Within r2SCAN, lithium protactinium chloride (Li₂PaCl₆) (space group P4₂/mnm) is found to have an avg. Bader charge (Li) of 0.92 e, an avg. Bader charge (Pa) of 2.52 e and an avg. Bader charge (Cl) of -0.73 e.

Within r2SCAN, O₁₀RaSi₃Y₂ (space group P2₁/m) is found to have an avg. Bader charge (Ra) of 1.70 e, an avg. Bader charge (Y) of 2.31 e, an avg. Bader charge (Si) of 3.32 e and an avg. Bader charge (O) of -1.63 e.

K2Hg2(SO3)Cl4 (space group P21/m) was studied in r2SCAN, where its avg. Bader charge (K) equals 0.89 e, its avg. Bader charge (Hg) equals 0.80 e, its avg. Bader charge (O) equals -1.41 e, its avg. Bader charge (S) equals 3.11 e and its avg. Bader charge (Cl) equals -0.57 e.

manganese platinum iridium oxide (MnPtIrO₆) (space group P3̄1c) was studied in r2SCAN+U, where its avg. Bader charge (Mn) equals 1.76 e, its avg. Bader charge (Pt) equals 1.70 e, its avg. Bader charge (Ir) equals 2.11 e and its avg. Bader charge (O) equals -0.93 e.

Within r2SCAN, intermetallic Pd₂Pt₃Cu₂ (space group C2/m) is found to have an avg. Bader charge (Pd) of -0.01 e, an avg. Bader charge (Pt) of -0.19 e and an avg. Bader charge (Cu) of 0.30 e.

Cu₄Ge₂Si₂Y₃ (space group Immm) was studied in r2SCAN, where its avg. Bader charge (Y) equals 1.67 e, its avg. Bader charge (Cu) equals -0.31 e, its avg. Bader charge (Ge) equals -0.82 e and its avg. Bader charge (Si) equals -1.07 e.

Within r2SCAN, Gd2Ge2O7 (space group P-1) is found to have an avg. Bader charge (Gd) of 2.25 e, an avg. Bader charge (Ge) of 2.45 e and an avg. Bader charge (O) of -1.34 e.

MgO₇Se₂ (space group P1̄) was studied in r2SCAN, where its avg. Bader charge (Mg) equals 1.79 e, its avg. Bader charge (Se) equals 2.98 e and its avg. Bader charge (O) equals -1.11 e.

lanthanum nickel arsenide (La₂Ni₈As) (space group Amm2) was studied in r2SCAN, where its avg. Bader charge (La) equals 1.47 e, its avg. Bader charge (Ni) equals -0.29 e and its avg. Bader charge (As) equals -0.65 e.

Within r2SCAN, intermetallic Ca₂PdAuAl₄ (space group Amm2) is found to have an avg. Bader charge (Ca) of 1.37 e, an avg. Bader charge (Pd) of -3.01 e, an avg. Bader charge (Au) of -3.28 e and an avg. Bader charge (Al) of 0.89 e.

Within r2SCAN, V4Mn2Ga3C3 (space group C2/c) is found to have an avg. Bader charge (V) of 1.25 e, an avg. Bader charge (Mn) of 0.76 e, an avg. Bader charge (Ga) of -0.51 e and an avg. Bader charge (C) of -1.67 e.

RbCuCrTe2S (space group P21/m) was studied in r2SCAN+rVV10, where its avg. Bader charge (Rb) equals 0.79 e, its avg. Bader charge (Cu) equals 0.20 e, its avg. Bader charge (Cr) equals 1.23 e, its avg. Bader charge (Te) equals -0.61 e and its avg. Bader charge (S) equals -1.00 e.

rubidium zirconium selenide (Rb₃ZrSe₃) (space group C2/m) was studied in r2SCAN+rVV10, where its avg. Bader charge (Rb) equals 0.79 e, its avg. Bader charge (Zr) equals 1.61 e and its avg. Bader charge (Se) equals -1.33 e.

Within r2SCAN, lithium lutetium tungsten oxide (LiLuW₂O₈) (space group P2/c) is found to have an avg. Bader charge (Li) of 0.92 e, an avg. Bader charge (Lu) of 2.30 e, an avg. Bader charge (W) of 3.10 e and an avg. Bader charge (O) of -1.18 e.

C₂H₅NaO₆P₂Zn (space group P2₁/c) was studied in r2SCAN+rVV10, where its avg. Bader charge (Na) equals 0.90 e, its avg. Bader charge (Zn) equals 1.38 e, its avg. Bader charge (H) equals 0.18 e, its avg. Bader charge (C) equals -0.68 e, its avg. Bader charge (P) equals 3.66 e and its avg. Bader charge (O) equals -1.52 e.

Within r2SCAN+rVV10, rubidium yttrium neptunium telluride (Rb₃Y₂NpTe₆) (space group C2/m) is found to have an avg. Bader charge (Rb) of 0.78 e, an avg. Bader charge (Y) of 1.89 e, an avg. Bader charge (Np) of 1.69 e and an avg. Bader charge (Te) of -1.30 e.

C16H14Br2S2 (space group P1) was studied in r2SCAN+rVV10, where its avg. Bader charge (C) equals -0.04 e, its avg. Bader charge (H) equals 0.06 e, its avg. Bader charge (S) equals -0.02 e and its avg. Bader charge (Br) equals -0.10 e.

Within r2SCAN, LiBi3O4I2 (space group Amm2) is found to have an avg. Bader charge (Li) of 0.92 e, an avg. Bader charge (Bi) of 1.83 e, an avg. Bader charge (O) of -1.28 e and an avg. Bader charge (I) of -0.64 e.

Within r2SCAN, intermetallic Sc₂HfNi₉ (space group P6₃/mmc) is found to have an avg. Bader charge (Sc) of 1.53 e, an avg. Bader charge (Hf) of 1.70 e and an avg. Bader charge (Ni) of -0.53 e.

B₂H₂In₂K₂O₁₈P₄ (space group P1̄) was studied in r2SCAN, where its avg. Bader charge (K) equals 0.89 e, its avg. Bader charge (In) equals 2.13 e, its avg. Bader charge (H) equals 0.62 e, its avg. Bader charge (B) equals 2.46 e, its avg. Bader charge (P) equals 3.89 e and its avg. Bader charge (O) equals -1.54 e.

Within r2SCAN, cesium europium fluoride (CsEuF₃) (space group Pm3̄m) is found to have an avg. Bader charge (Cs) of 0.90 e, an avg. Bader charge (Eu) of 1.68 e and an avg. Bader charge (F) of -0.86 e.

lanthanum tungsten oxide (La₆WO₁₂) (space group R3̄) was studied in r2SCAN, where its avg. Bader charge (La) equals 2.14 e, its avg. Bader charge (W) equals 3.14 e and its avg. Bader charge (O) equals -1.33 e.

Ca₃Cl₂GeO₄ (space group Pnma) was studied in r2SCAN, where its avg. Bader charge (Ca) equals 1.62 e, its avg. Bader charge (Ge) equals 2.38 e, its avg. Bader charge (O) equals -1.40 e and its avg. Bader charge (Cl) equals -0.83 e.

Within r2SCAN, monoclinic CaGe₂O₅ is found to have an avg. Bader charge (Ca) of 1.64 e, an avg. Bader charge (Ge) of 2.53 e and an avg. Bader charge (O) of -1.34 e.